Calculated properties

[r2SCAN on r2SCAN+rVV10 geometries] 2H-MoTe2 (P63/mmc) with V on 4.17% of the Mo sites (5.4×10²⁰ cm⁻³), bulk layered crystal, periodic array of neutral dopants, at the undoped r2SCAN+rVV10 lattice, no spin-orbit coupling (remark: not checked against measurements): energy of the conduction valley at K relative to the band edge in the undoped host = 0.139 eV, change in the K-point conduction valley energy measured from the band edge due to doping = -0.007 eV, energy depth of the K valence valley under the valence band edge, undoped host = 0.071 eV, doping-induced change in the energy separation between the valence band maximum and the valence valley at K = -0.030 eV
[r2SCAN on r2SCAN+rVV10 geometries] Zr-doped 2H-MoS2 (P63/mmc) with 2% of Mo sites substituted (3.7×10²⁰ cm⁻³), layered bulk, neutral dopants in a periodic supercell, undoped r2SCAN+rVV10 lattice parameters, without SOC (remark: not checked against measurements; its carriers just fill a band of the ordered array, and might be free in a random alloy): energy of the conduction valley at K relative to the band edge in the undoped host = 0.064 eV, change in the K-point conduction valley energy measured from the band edge due to doping = 0.007 eV